{"formula": "ordered In0.25Al0.25Ga0.5As", "sg": "No. 111", "xc": "GGA-PBE", "V/N [Å^3/atom]": 25}